Computed values

Formula  System  Theory  Remark  Enthalpy of mixing from the two-dimensional end members TiSnS2Se2 and TiSnTe2Se2 of the same structure type [meV atom⁻¹]
S1 Se2 Sn1 Te1 Ti1  isolated sheet  DFT (PBEsol)  doubtful: it includes the strain energy of another functional's geometry  4.854